Computed values

SiCl2/Cu(111), clean surface, coverage 1.14 per nm², intact
functional: vdW-DF2
remark: at best metastable, as a reacted form is lower in r2SCAN+rVV10
shortest Si_ads–Cu_surf bond distance: 2.36 angstrom